First-principles data

We ran r2SCAN + SOC on holes in KBaPO4 (space group Pnma) (remark: The holes are so heavy that they may hop rather than move in bands, which the calculation assumes) and found that its highest power factor over relaxation time (300 K) is 14 ×10¹⁰ W/(m K² s), its highest power factor over relaxation time (600 K) is 16 ×10¹⁰ W/(m K² s) and its highest power factor over relaxation time (900 K) is 15 ×10¹⁰ W/(m K² s).

We ran HSE06 + SOC on mobile electrons in orthorhombic Zn<sub>2</sub>VN<sub>3</sub> (space group Cmc2<sub>1</sub>) and found that its highest power factor over relaxation time (300 K) is 3.7 ×10¹⁰ W/(m K² s), its highest power factor over relaxation time (600 K) is 9.9 ×10¹⁰ W/(m K² s) and its highest power factor over relaxation time (900 K) is 17 ×10¹⁰ W/(m K² s).